DFT results

PBE gives TiHfPb₂O₆ (space group P4/mmm, #123) an a-axis length of 4.088 Å, a unit-cell parameter c of 8.082 Å, a theoretical density of 9.056 g/cm3, an average nearest-neighbor distance of 2.160 Å, a shortest O–neighbor distance in the first coordination shell of 1.927 Å and a first-shell O bond distance (max.) of 2.114 Å.
PBE predicts that SnGe3SeTe3 (space group Cm) (-1% biaxial strain in the (001) plane) (remark: doubtful: the gap is so narrow that the bands may be crossed or inverted) has a theoretical bandgap energy of 0.14 eV.